DD-r2SCANH+SOC gives CF2OS (P21/c, No. 14) a theoretical band gap of 7.11 eV.

LDA predicts that CaCu3O4 (Pm-3n) has a theoretical band gap of 0.00 eV.

r2SCAN+rVV10 gives Zr3Ni4 (I4/mmm) a theoretical band gap of 0.00 eV.

r2SCAN+rVV10 gives S4ScTa (P2/m, No. 10) ((100) biaxial strain, ε_∥ = +2.4%, ε_⊥ = 0) a theoretical band gap of 0.51 eV.

DD-r2SCANH predicts that Ti2FePdBi2 (I-42d) (at 2.5 GPa) has a theoretical band gap of 0.90 eV.

HSE06+D3(BJ) gives As2B2NSb (Imm2, No. 44) (under 2 GPa pressure) a theoretical band gap of 0.00 eV.

HLE17 gives Hg3Zn3Se4Te2 (P3m1) a theoretical band gap of 0.00 eV.

LDA gives HfMnSb (P4/nmm, No. 129) a theoretical band gap of 0.00 eV.